crystal & case & theory & remark & transition level above valence band of In0.5Ga0.5As (0/-1) [eV] \\
\hline
interstitial H near the interface of Al2O3 on In0.5Ga0.5As(110) & 0.1 Å into the amorphous Al2O3 from interface 2, the lower (110) face of In0.5Ga0.5As against Al2O3, bonded to 1 As at charge +1, bonded to 1 As at charge -1 & TASK & one site in one model; one charge is only metastable; not converged with the cell's size; the same calculation in HSE06 missed its lab check & -0.35 \\